Computed values

When C₄SiTiV₂ in P3m1 (under uniaxial strain of +0.75% in the [0001] direction) is calculated with r²SCAN, the mean transverse strain is -0.219 %.

When CuGa₂LiSe₄ in I-4 is calculated with HSEsol, the computed band gap is 2.16 eV.

When YZnSi in I41md is calculated with r²SCAN, the density is 5.148 g/cm³, the mean distance to the nearest neighbour is 2.604 Å, the lattice constant a is 4.069 Å, the lattice constant c is 14.21 Å and the mean distance from the Y site to its 12 nearest neighbours is 3.115 Å.

When cadmium tin diphosphide chalcopyrite is calculated with HSE, the computed band gap is 1.18 eV. In the lab, it shows a band gap of 1.17 eV (chalcopyrite).

When GaHfRhRu in F-43m (ε_biax = +1.5% in the (001) plane) is calculated with PET-OMat-S (machine-learned potential), the energy relative to the unstrained cell is 7.066 meV/atom and the mean in-plane stress, positive in tension is 4.856 GPa.

When nickel disilicide in Fm-3m ((110) biaxial strain, ε∥ = -2.25%, ε⊥ = 0) is calculated with r²SCAN, the phonon-limited resistivity at 300 K is 11.0 μΩ cm. As measured, unstrained NiSi2 (Fm-3m) has a resistivity of 50 μΩ cm (approximate).

We ran MACE-MPA-0 (machine-learned potential) on B₈Lu₃Sc in P6/mmm (ε_biax = +2% in the (11-20) plane) and found that its energy relative to the unstrained cell is 11.83 meV/atom and its mean in-plane stress, positive in tension is 8.338 GPa.

When MgZnS2 in P3m1 (at 2 GPa) is calculated with B3LYP, the computed smallest direct gap is 4.069 eV.

When AuGaZr₂ in I4/mmm is calculated with PET-OMat-S (machine-learned potential), the elastic constant C44 is 75.17 GPa, the Poisson's ratio (Hill average) is 0.387, the longitudinal speed of sound in a polycrystal is 4.011 km/s, the transverse speed of sound in a polycrystal is 1.722 km/s and the elastic Debye temperature is 215.7 K.

We ran r2SCAN+D3(BJ) on CsRbLa2O4 in P-6m2 and found that its static dielectric constant is 18.1.

When BaSr2CaS4 in Cmmm is calculated with vdW-DF-C09, the volume is 26.9 Å³/atom.

We ran TM on ordered V₂Si₀.₂₅Ge₀.₇₅ in P422 and found that its volume is 13.7 Å³/atom.

When GaIrRhSc in F-43m is calculated with MACE-MPA-0 (machine-learned potential), the shear modulus (Hill average) is 73.83 GPa, the Young's modulus (Hill average) is 196.0 GPa, the elastic constant C11 is 252.3 GPa, the elastic constant C12 is 157.7 GPa, the elastic constant C44 is 99.51 GPa and the Poisson's ratio (Hill average) is 0.327.

When niobium(II) sulfide in P-6m2 (ε_biax = +1% in the (10-10) plane) is calculated with PBEsol+DMFT, the largest lasting moment of a d shell in the paramagnet is 0.121 μB, the largest instantaneous moment of a d shell is 1.720 μB and the mass enhancement of the quasiparticles is 1.121.

We ran HSE on BaIO₆RbSr in R3 and found that its computed band gap is 4.02 eV.

When CaV2PdO8 in P-3 is calculated with HISS, the computed band gap is 4.21 eV.